Within r2SCAN on r2SCAN+rVV10 geometries, an O atom (in C5HF6O2; bonded to C, and to Zn of the surface) of reacted hexafluoroacetylacetone (enol) (split into C5HF6O2 (on In and Zn) and H (on O)) on InGaZnO₄ (amorphous, bare surface) (adsorption density 0.86 nm⁻²) (remark: one small patch, and a learned potential made the glass; other products may be lower) is found to have a Bader atomic charge q(O) in the electronic ground state of -1.18 e, a Bader atomic charge q(O) in the core-hole final state, hole charge counted of -0.72 e and a number of electrons gained by the adsorbate on core-hole formation from Bader analysis, which overestimates the charge transfer of 0.26. A Zn atom (bonded to 4 O; 3.25 Å from the defect) at interstitial H (charge -1; as H on metal; nearest metals Zn at 1.6 Å, Zn at 1.7 Å, Zn at 2.4 Å, Zn at 2.6 Å and Zn at 3.1 Å) in a-InZnO (In:Zn = 1:5) was studied in r2SCAN (remark: such values missed their lab check; a learned potential made the glass; usually not the lowest form at this charge), where its ⁶⁷Zn quadrupole coupling constant (C_Q) equals 16.4 MHz and its quadrupole asymmetry parameter η equals 0.52. the reaction Ir(cyclo[CCH2CH2CHCHCH2CH2CH])* → Ir* + cyclo[CCH2CH2CHCHCH2CH2CH]* on Si-terminated IrSi(011) (axes b < a < c) was studied in rev-vdW-DF2 (remark: this method missed its lab check; only an estimate, as no saddle converged), where its reaction barrier measured from the adsorbed reactant equals 1.97 eV. Within transition-state theory with Eckart tunneling on ωB97M-V//ωB97X-D3(BJ), the gas-phase reaction HfCl4 + Si(NH2)4 → Hf(NHSi(NH2)3)Cl3 + HCl (second reactant: a molecular model of an amino group; surface modeled: silicon nitride) (remark: not checked against measurements; the pair has a much lower bound form, so the molecule may stay on the site instead; another of the model's groups binds in the highest saddle, which may lie too low; overstated, as the saddle lies below the reactants; the pair may be trapped as a complex) is found to have a base-10 logarithm of the high-pressure-limit probability of reaction per collision at 100 °C of -3.4, a base-10 logarithm of the high-pressure-limit probability of reaction per collision at 200 °C of -3.9, a base-10 logarithm of the high-pressure-limit probability of reaction per collision at 300 °C of -4.2 and a base-10 logarithm of the high-pressure-limit probability of reaction per collision at 400 °C of -4.5. An O atom (neighbours In at 2.12 Å (which has 5 O), In at 2.18 Å (6 O), In at 2.22 Å (5 O), In at 2.23 Å (6 O); 2.38 Å from the defect) at an O vacancy (charge +2; the missing O was bonded to 3 In and 1 Zn; nearest metals Zn at 1.9 Å, In at 2.1 Å, In at 2.4 Å, In at 2.9 Å and In at 3.3 Å) in a-InZnO (In:Zn = 2:1) was studied in r2SCAN (remark: such values missed their lab check; a learned potential made the glass; includes a lasting rearrangement of the glass), where its ¹⁷O QCC (C_Q) equals -1.72 MHz and its quadrupole asymmetry parameter η equals 0.62. A Si atom (bonded to 1 H at 1.50 Å and 3 Si at 2.37 to 2.38 Å; 5.0 Å from the defect's centre; 0.6 Å into the Si from the Si/SiO2 interface at the channel's lower face) at interstitial H (charge +1; 1.5 Å into the amorphous SiO2 from the SiO2/HfO2 interface nearest the channel's lower face) in a stack of Si(110)/SiO₂/HfO₂ stack was studied in HSE06 (remark: one small model of the interface), where its IAO atomic charge of silicon in the electronic ground state equals 0.01 e. MoF6 adsorbed on diamond(100)-(2×1), with one H on each dimer atom (coverage 0.99 per nm², intact) was studied in HSE06-D3//r2SCAN+rVV10 (remark: not checked against measurements; the program warned about an electronic state; the gap nearly closes, so it's sensitive to the cell and method), where its electronic adsorption energy ΔE_ads, exothermic negative equals -0.41 eV. Within HSE06//r2SCAN+rVV10, the removal of one surface atom as SiF3(g) on initially bare Si0.5Ge0.5(100), with buckled dimers (p(2×2)), after adsorbing 8.2 F per nm² (surface area of 1.23 nm² per cell) (remark: not checked against measurements; a rebuilt layer, which a real surface needn't reach; an upper bound; one random arrangement of the alloy) is found to have a removal energy at the easiest site found, with any ligands taken from the surface of 2.79 eV. Within PBEsol on r2SCAN+rVV10 geometries, TiO₂:Sb,N (rutile, 1 Sb_Ti + 1 N_O in 8 f.u.) (lowest-energy configuration found, zero stress, space group Imm2, ideal rutile axes a ≤ b) (remark: not checked against measurements) is found to have an a-axis Born effective charge averaged over the Sb atoms of 5.74 e, a mean Sb BEC along b of 5.74 e, a ⟨Z*cc⟩ of Sb of 6.09 e, an a-axis Born effective charge averaged over the Ti atoms of 5.85 e, a mean Ti BEC along b of 5.85 e and a ⟨Z*cc⟩ of Ti of 7.38 e. TiO₂:La,Cl (rutile, 1 La_Ti + 1 Cl_O in 8 f.u.) (T = 0 K, single domain, strain fixed at the zero-stress geometry, most favorable configuration found, SG Imm2, ideal rutile cell axes, a ≤ b) was studied in PBEsol (remark: the same calculation in r2SCAN+rVV10 missed its lab check; a very soft mode makes the permittivity uncertain along one axis; the cell is polar, so this may be a frozen ferroelectric's response; undoped rutile TiO2 comes out much too soft), where its lowest principal static dielectric constant equals 16.5, its middle principal value of the diagonalised static permittivity tensor equals 39.5 and its largest principal static dielectric constant equals 113. Si–H bond cleavage by H2O in the Si(SiH₃)(SnH₃)(OH)–H cluster model of SiGeSn in aqueous solution (+3 explicit H2O, pure H2O, direct, no adduct) was studied in PBE0-D3(BJ)/SMD//B3LYP-D4 (remark: this method missed its lab check; the change with temperature is unreliable), where its log10 k (Eyring, per bond, k in s⁻¹, 80 °C, pure water) equals -3.5 and its log10 k (Eyring, per bond, k in s⁻¹, 160 °C, pure water) equals -2.1. Within a mean-field microkinetic model on RPBE//rev-vdW-DF2 (worse than guessing on published processes), thermal ALD of MoSi2 on Si-terminated tetragonal MoSi2(112) from MoBr4, then Si3H8 (doses: 10 Pa for 2 s then 100 Pa for 10 s, with 5 s purges) (remark: this model missed its lab check; growth from the precursor alone may be false; some by-products' volatility is assumed; saturation is unsure, as dense layers rebuild the surface; etching; that may be false, as this functional puts deposition too far uphill; etching may be this functional's error) is found to have a net growth per cycle (GPC) of Mo at 400 °C of -0.16 atoms/nm² and a net growth per cycle (GPC) of Si at 400 °C of -0.33 atoms/nm². the bcc Mo(110) / R-3m CaSi2(11-20) junction (layers listed bottom to top, 10:1 commensurate supercell, up to 1.4% strain, close-packed directions misaligned by 1° between successive crystals) was studied in LAK + Landauer transport (remark: the same calculation in r2SCAN missed its lab check on sharp joins of pure metals; an idealized interface; sensitive to the cell, as the crystal has few channels), where its specific resistance equals 13.9 fΩ m², its mean electron reflectance for upward incidence from the lower Mo equals 95.1 %, its average electron reflection probability on incidence from the upper CaSi₂ equals 60.2 % and its ballistic Landauer conductance per unit area equals 0.05600 ×10¹⁵ S/m². wurtzite AlN with Sc on 41.7% of the cation sites, with the dopants filling adjacent basal planes in turn (stress-free, Al28Sc20N48 cell) was studied in r2SCAN+rVV10, where its average AIM (Bader) charge of Sc equals 1.85 e, its average AIM (Bader) charge of Al equals 2.49 e and its average AIM (Bader) charge of N equals -2.22 e. The etch step (*O)3Si(NH2) + HCl(g) → (*O)2SiCl(NH2) + *OH (HCl breaking the Si-O back bond) on OH-terminated SiO₂(101) (α-cristobalite, single silanols, 4.9 OH nm⁻²) (simulation cell of 1.63 nm²) was studied in HSE06-D3(BJ)//r2SCAN+rVV10 with a CCSD(T) cluster correction (remark: r2SCAN+rVV10 missed its lab check on barriers), where its activation barrier relative to the adsorbed reactants equals 1.63 eV, its saddle-point energy relative to the separated-reactant asymptote equals 1.25 eV, its back-reaction barrier equals 0.12 eV and its overall reaction barrier, taken as the greatest climb from any state to one after it equals 1.63 eV. Niᵢ migration in monoclinic ZrO₂ (path: the lowest for long-range travel within one plane, charge 0) was studied in PBEsol (remark: not checked against measurements), where its migration barrier Em equals 1.76 eV, its migration volume (positive if pressure raises the barrier) equals 7.4 Å³, its strain derivative of the migration barrier for biaxial strain in the (001) plane (tensile positive) equals -99 meV/% and its slope of the hopping barrier versus tensile strain for uniaxial loading along [100] equals -54 meV/%. Within PBE0-D3(BJ)//ωB97X-D3(BJ), the gas-phase dissociative ionization e⁻ + AlMe2(NMe3) → AlMe(NMe3)⁺ + CH3 + 2 e⁻ (remark: not checked against measurements) is found to have a thermochemical threshold at 0 K of 8.22 eV. Within optB88-vdW//rev-vdW-DF2, transfer of CH₃ from adsorbed Mo(CH₃) to the Mo(110) surface, leaving a Mo adatom (remark: the same calculation in rev-vdW-DF2 missed its lab check) is found to have a reaction barrier measured from the adsorbed reactant of 0.04 eV. water-induced Si–O bond rupture facilitated by aqueous H₃PO₄ in the organosilicate low-k model compound Si(OSiH₃)(CH₃)₂-OSiH₃ (3 additional explicit water molecules, 1 M etchant, associative pathway, not the lowest path found) was studied in ωB97M-V/SMD//B3LYP-D4 (remark: this method missed its lab check), where its effective activation Gibbs energy at 25 °C (maximum rise above the lowest preceding minimum, reactants included) equals 110.7 kJ/mol. gaseous Ir(O)H2⁺ (triplet, cation of: dihydridooxoiridium) was studied in ωB97X-D3(BJ), where its Ir partial atomic charge (Hirshfeld) equals 0.81 e, its O partial atomic charge (Hirshfeld) equals 0.00 e, its Hirshfeld charge q(H) per atom equals 0.10 e, its integrated spin density on the Ir atom (Hirshfeld partitioning) equals 1.06, its integrated spin density on the O atom (Hirshfeld partitioning) equals 0.94 and its Hirshfeld spin population per H atom equals 0.00. Within ωB97M-V without VV10//ωB97X-D3(BJ), gaseous Nb(NMe2)4 (name: tetrakis(dimethylamido)niobium) is found to have an electric dipole moment of 0.00 D. Within PBE0-D3(BJ)//ωB97X-D3(BJ), the Ga(O₂CH) + rearranged O₂CH⁺ + 2e⁻ channel in the electron ionization of gas-phase Ga(O₂CH)₂ (remark: not checked against measurements) is found to have a thermochemical threshold at 0 K of 9.92 eV. the H-transfer step from adsorbed CH₃NC(CH₃)O to the Ru(0001) surface, CH₃NC(CH₃)O* → CH₃C(O)NCH₂* + H* was studied in harmonic transition-state theory on optB88-vdW//rev-vdW-DF2 (remark: the same calculation in rev-vdW-DF2 missed its lab check on barriers), where its 200 °C forward rate constant, log10(k/s⁻¹) equals 7.6, its 300 °C forward rate constant, log10(k/s⁻¹) equals 8.5, its 400 °C forward rate constant, log10(k/s⁻¹) equals 9.2 and its base-10 logarithm of the per-site reverse rate constant in s⁻¹ at 300 °C and unit coverages equals 5.8. Within PBE0-D3(BJ)/SMD//B3LYP-D4 with no outer waters, the aqueous conversion of [Fe(C2H3O2)2(H2O)4]⁺ (octahedral, sextet, ligand bound by 2 carboxyl O) to [Fe(C2H3O2)2(H2O)3]⁺ (pentagonal bipyramidal, sextet, ligand bound by 4 carboxyl O) (balanced by liquid water; ligand, in any protonation state: acetate) (remark: not checked against measurements) is found to have a ΔG° at 25 °C of 7.0 kJ/mol.